Computed values

formula & system & functional & remark & O 1s binding energy shift in the initial-state approximation, relative to the O mean in the pristine film [eV] & change in the atom's initial-state O 1s binding energy on introducing the defect [eV] \\
\hline
a-InZnO (In:Zn = 1:2) & O atom (bonded to 2 In and 2 Zn; 3.72 Å from the defect) at interstitial H (charge +1; as a hydroxyl; nearest metals Zn at 2.3 Å, Zn at 2.5 Å, In at 2.7 Å, In at 2.7 Å and In at 2.7 Å) & r2SCAN & not checked against measurements; a learned potential made the glass; without the cell's charged background, about 0.2 eV higher per unit of positive charge; with the core hole its sign may differ & -0.31 & 0.21 \\
amorphous In-Ga-Zn-O (In:Ga:Zn = 2:1:3) & O atom (bonded to 1 In and 3 Zn; 2.74 Å from the defect) at two interstitial H from a split H2 (charge 0; as one H on metal and a hydroxyl; the metals nearest to either H are Zn at 1.7 Å, Zn at 1.8 Å, Zn at 2.2 Å, In at 2.6 Å and In at 2.8 Å) & r2SCAN & not checked against measurements; a learned potential made the glass; with the core hole its sign may differ & -0.02 & -0.06 \\